Computed values

With HSE06@PBE, we obtain for InGaSSe (space group P3m1) a calculated direct gap E$_g$,dir of 1.439 eV.